Computed values

isolated Ru adatom on Cu(111) with 25% In in the top layer by PBEsol (remark: not checked against measurements; functionals disagree on its spin; the added element's arrangement is assumed) => lowest-barrier direction's hop activation energy 0.702 eV, activation barrier for atomic exchange between the adatom and the surface layer 0.918 eV